{"formula": "Rb2ZrCl2I4", "sg": "C2/m", "case": "(001) surface, 19.2 Å film", "xc": "LDA", "ionization potential (IP) [eV]": 5.8}
{"formula": "CaAg3Ga3", "sg": "P21/m, no. 11", "case": "(010) face, thickness t = 8.7 Å", "xc": "r2SCAN+D4", "density of electronic states g(E) within roughly 0.2 eV on either side of the Fermi level [states/eV per atom]": 0.405}